{"formula": "parallel bilayer of GaSe-type AlS in AbbA AbbA stacking", "case": "bottom-up stacking notation, uppercase anions", "xc": "HSE06-D3(BJ) on r2SCAN+rVV10 geometries", "remark": "not checked against measurements; sensitive to the layer spacing, which this method didn't relax", "energy relative to AbbA BccB stacking [meV per unit cell]": 78.29}
{"formula": "a bilayer of GaSe-type GaInS2 (S-Ga-In-S from the bottom) on GaSe in AbbA CaaC stacking", "case": "sites lettered from the bottom, anions in capitals, strained to a common lattice", "xc": "optB86b-vdW", "remark": "not checked against measurements; sensitive to the choice of valence shells", "energy relative to AbbA BccB stacking [meV per unit cell]": 1.71, "interlayer spacing between the facing atomic planes [Å]": 3.151}
{"formula": "parallel bilayer of GaSe-type AlSe midway between AbbA BccB and AbbA CaaC stacking", "case": "bottom-up stacking notation, uppercase anions", "xc": "r2SCAN+rVV10", "remark": "not checked against measurements", "energy relative to AbbA BccB stacking [meV per unit cell]": 12.20, "interlayer spacing between the facing atomic planes [Å]": 3.492}
{"formula": "bilayer of GaSe-type In2SSe (S-In-In-Se from the bottom) midway between AbbA BccB and AbbA CaaC stacking", "case": "bottom-up stacking notation, uppercase anions", "xc": "LDA", "remark": "not checked against measurements", "energy relative to AbbA BccB stacking [meV per unit cell]": 21.87, "interlayer spacing between the facing atomic planes [Å]": 2.999, "electrostatic potential step (vacuum above minus below) [mV]": 355.9}